formula	case	functional	remark	free-surface segregation energy from a substitutional site in bulk Ru (negative if bound) (solute at its most stable site on either fracture surface) [eV]
Ta at the (21-31) TB in hcp Ru	Γ = 1/0.93 atoms/nm²	r2SCAN meta-GGA	not checked against measurements; the host has moments that may be an artifact	-0.54